Simulation summary

When the manganese–vacancy complex (MnGa–VN) in wurtzite GaN (charge +1, spin 2, about Cs symmetry, nucleus: Ga with 4 N at 1.94 to 1.96 Å, 3.13 Å from the atom with the most spin, mean of 2 alike) is calculated with hybrid DFT (HSE06) (remark: the isotropic part lacks core polarization), the principal value of A(⁶⁹Ga) closest to zero is 14.5 MHz, the ⁶⁹Ga principal hyperfine coupling constant (second largest in magnitude) is 15.2 MHz and the principal value of A(⁶⁹Ga) with the greatest magnitude is 18.1 MHz. We ran hybrid DFT (HSE06) on the calcium–vacancy complex (CaGa–VGa) in monoclinic Ga$_{2}$O$_{3}$ (charge -1, spin 1/2, on the Ga site with 4 O at a mean 1.84 Å and the Ga site with 6 O at a mean 2.00 Å, about C1 symmetry, nucleus: Ga with 5 O at 1.87 to 2.05 Å, 3.85 Å from the atom with the most spin) (remark: the isotropic part lacks core polarization) and found that its principal value of A(⁶⁹Ga) closest to zero is -5.74 MHz, its ⁶⁹Ga principal hyperfine coupling constant (second largest in magnitude) is -7.67 MHz and its principal value of A(⁶⁹Ga) with the greatest magnitude is -7.74 MHz.